DFT results

monoclinic cesium palladium telluride (CsPdTe) in C2/m, no. 12, neutral vacancy on the Cs sublattice (VCs), 36-atom supercell by PBEsol → near-Fermi-level density of states (DOS, window half-width ≈ 0.4 eV) 0.507 states/eV per atom
tetragonal TaNb7 intermetallic in I4/mmm, no. 139 by LDA → near-Fermi-level density of states (DOS, window half-width ≈ 0.4 eV) 1.426 states/eV per atom